MgGaAlS2Te2 (space group P1) / GGA-PBEsol / εs 9.9
Ra2BaSr3Se6 (space group Cm, #8) / GGA-PBEsol (remark: doubtful: it relaxed to a cell whose proportions differ from the given one's by over 8%) / me* 0.40 mₑ
La4Ga3Si5 (space group Cm, #8) / r²SCAN / average distance from the La site to its first coordination shell 3.279 angstrom
Ba2ZnAgN (space group P4/mmm, #123) / SevenNet-0 (machine-learned potential) / arithmetic mean of the Voigt and Reuss shear moduli 17.71 GPa / Hill-averaged Young's modulus 46.36 GPa / elastic tensor component C11 60.98 GPa / elastic tensor component C12 19.88 GPa / elastic tensor component C13 30.15 GPa / elastic tensor component C33 92.83 GPa
Ba2MgO3 (space group Immm, #71) / BEEF-vdW (remark: doubtful) / hole eff. mass (directional harmonic avg.) 1.542 mₑ
Zn3PCl2I (space group Pm, #6) / r²SCAN / cell volume per atom 26.0 Å3/atom
MgCa2F6 (space group P-31m), -3% uniaxial strain along [0001] / LDA / strain energy Es 2.255 meV/atom / uniaxial stress (tension positive) -1.527 GPa
Ag2Ga2STe3 (space group C2, #5) / WC / formation energy from the elements -0.25 eV atom⁻¹
Li4CaSb2 (space group R-3m, #166) / GGA-PBEsol (remark: without LO-TO splitting) / maximum zone-center phonon frequency (no LO-TO splitting) 405 cm⁻¹
VGeO4 (space group I-4, #82), -3% uniaxial strain along [001] / HSE (remark: without LO-TO splitting) / maximum zone-center phonon frequency (no LO-TO splitting) 967 cm⁻¹
Nb7Ge (space group Pm-3, #200) / GGA-PBEsol / crystallographic density Dx 8.691 g/cm3 / average nearest-neighbor distance 2.637 angstrom / a-axis length 5.169 angstrom / average distance from the Nb site to its first coordination shell 2.989 angstrom
inverse perovskite La3InO, +1.5% uniaxial strain along [110] / HSE / electronic density of states near the Fermi level (within about 0.2 eV) 0.484 states/eV per atom / strain energy Es 1.630 meV/atom / uniaxial stress (tension positive) 1.394 GPa
CdHgZn2Se4 (space group P3m1, #156) / Stillinger-Weber (force field) / elastic tensor component C44 21.47 GPa / polycrystalline Poisson's ratio ν (Hill average) 0.307 / longitudinal wave speed cL in a polycrystal 3.899 km s⁻¹ / isotropic aggregate VS 2.059 km s⁻¹ / ΘD (elastic) 233.8 K
Na2Zn2GeSn (space group P-6m2, #187) / GGA-PBEsol / compression modulus 37 GPa
V5Mo3 (space group P4/mmm, #123) / GGA-PBEsol / cell volume per atom 13.7 Å3/atom
zinc metasilicate (space group R-3c, #167) / HSE06@PBE / calculated lowest direct bandgap 4.979 eV